DFT results

* Ba2TiO4 (Fmm2): DFT (r2SCAN) crystal density 5.96 g cm⁻³, signed distance to the hull of all other phases (positive above) 15 meV per atom, cohesive energy per atom 6.15 eV per atom; vs experiment: Ba2TiO4 (P21/c): density = 5.3 g/cm³ (pycnometric)
* Cs14Zr7AsF39 (P3): DFT (r2SCAN) crystal density 4.36 g cm⁻³, signed distance to the hull of all other phases (positive above) 22 meV per atom, cohesive energy per atom 4.98 eV per atom